We ran DFT-HSE06 on Zr substituting for In in indium(III) sulfide in I4$_1$/amd (16h position, fractional coordinates 0, 0.02, 0.67) (remark: further charges may be stable) and found that its charge-state transition level (+1/0) referenced to the VBM is 1.85 eV and its charge-state transition level (+1/0) under the CBM is 0.02 eV.
We ran DD-RSH-CAM on interstitial Hf in Bi$_6$HfO$_8$(PO$_4$)$_2$ in C2 (remark: further charges may be stable) and found that its charge-state transition level (+1/0) referenced to the VBM is 4.50 eV and its charge-state transition level (+1/0) under the CBM is 0.47 eV.